[DFT-PBEsol] rubidium potassium sodium fluoride (Rb2KNa3F6) (C2): formation enthalpy = -2.64 eV/atom
[DFT-PBEsol] ScInN2 (R-3m): formation enthalpy = -0.95 eV/atom
[r2SCAN+rVV10] MgIn3 (I4/mmm): formation enthalpy = -0.07 eV/atom
[DFT-r2SCAN] YScCS (P-3m1): formation enthalpy = -1.55 eV/atom
[DFT-r2SCAN] Al4N3P (P-43m): formation enthalpy = -1.10 eV/atom
[WC] barium aluminum niobate (Fm-3m): formation enthalpy = -3.04 eV/atom
[DFT-PBEsol] B3NP2 (Imm2): formation enthalpy = -0.43 eV/atom
[r2SCAN+D3(BJ)] lithium rhodium sulfide (LiRhS2) (P-3m1): formation enthalpy = -1.06 eV/atom